First-principles data

formula  space group  case  lab value  functional  result
CsRe2O6  Fd-3m  -  -  PBEsol  volumetric mass density 7.378 g/cm^3; mean NN distance 2.067 Å; unit cell dimension a 10.27 Å; average nearest-neighbor distance at the 6-coordinate Re site 1.923 Å
MgCuO2  I4_1/amd  -  -  r2SCAN  volumetric mass density 5.239 g/cm^3; mean NN distance 2.014 Å; unit cell dimension a 4.013 Å; c-axis length 9.433 Å; minimum nearest-neighbour distance for Cu 2.014 Å
Ni2Ga3  P-3m1  -  a = 4.06, c = 4.9 Å (D5_13 type)  PBEsol  volumetric mass density 8.027 g/cm^3; mean NN distance 2.417 Å; unit cell dimension a 4.006 Å; c-axis length 4.860 Å; average distance from the Ga site to its first coordination shell 2.606 Å
B20 NiSi  -  biaxially strained by +2% in the (001) plane  unstrained NiSi (orthorhombic, Pnma): density 5.92 g/cm³ (theoretical density)  PBE  volumetric mass density 6.169 g/cm^3; mean NN distance 2.360 Å; d_min(Si–first shell) 2.360 Å; perpendicular strain ε_⊥ along the (001) normal -2.941 %
In5As2Sb3  R3m  -  -  PBE  volumetric mass density 5.366 g/cm^3; mean NN distance 2.765 Å; unit cell dimension a 4.572 Å; c-axis length 55.85 Å; average nearest-neighbor distance at the 4-coordinate In site 2.799 Å
zinc-blende GaP  F-43m  -  density 4.129 g/cm³ (zinc-blende, X-ray density from lattice constant), a = 5.451 Å (zincblende, 300 K)  r2SCAN  volumetric mass density 4.126 g/cm^3; mean NN distance 2.361 Å; unit cell dimension a 5.453 Å; average nearest-neighbor distance at the 4-coordinate P site 2.361 Å
fluorite TiO2  Fm-3m  -  TiO2 (tetragonal): density 4.26 g/cm³ (colourless tetragonal form)  PBEsol  volumetric mass density 4.880 g/cm^3; mean NN distance 2.067 Å; unit cell dimension a 4.773 Å; average nearest-neighbor distance at the 8-coordinate Ti site 2.067 Å
Ca2HfSnO6  Fm-3m  -  -  PBEsol  volumetric mass density 5.957 g/cm^3; mean NN distance 2.186 Å; unit cell dimension a 8.081 Å; average nearest-neighbor distance at the 12-coordinate Ca site 2.857 Å
CsFe2SiAs  I4mm  spins alternating (110) planes  -  PBEsol  volumetric mass density 5.285 g/cm^3; mean NN distance 2.521 Å
Au4NF  P-43m  under an applied pressure of 10 GPa  -  PBEsol  volumetric mass density 13.36 g/cm^3; distance from gold to the furthest atom in its first coordination sphere 2.101 Å; volume change -8.299 %
Ga4Al4N7Sb  Pm  -  -  PBEsol  volumetric mass density 4.876 g/cm^3; mean NN distance 1.951 Å; unit cell dimension a 5.404 Å; b-axis length 3.171 Å; c-axis length 12.06 Å; β (conventional cell) 91.37 degrees
TiS2  P6_3mc  -  TiS2 (hexagonal, P-3m1): density 3.22 g/cm³  r²SCAN+D3(BJ)  volumetric mass density 3.201 g/cm^3; mean NN distance 2.415 Å; unit cell dimension a 3.404 Å; c-axis length 11.58 Å; average nearest-neighbor distance at the 6-coordinate Ti site 2.416 Å
In  Im-3m  -  In (tetragonal, I4/mmm): density 7.29 g/cm³ (calculated from X-ray cell)  PBEsol  volumetric mass density 7.363 g/cm^3; mean NN distance 3.228 Å; unit cell dimension a 3.727 Å; average nearest-neighbor distance at the 8-coordinate In site 3.228 Å
MgZnHf2O6  R3  at 6 GPa  -  r2SCAN  volumetric mass density 8.159 g/cm^3
Ta2Nb3As5  C2/m  -  -  r2SCAN  volumetric mass density 8.878 g/cm^3; mean NN distance 2.604 Å; unit cell dimension a 12.65 Å; b-axis length 3.417 Å; c-axis length 9.403 Å; β (conventional cell) 110.8 degrees
NaCuI2O6  Pc  -  -  PBEsol  volumetric mass density 4.501 g/cm^3; mean NN distance 1.887 Å; unit cell dimension a 5.383 Å; b-axis length 9.960 Å; c-axis length 7.795 Å; β (conventional cell) 129.6 degrees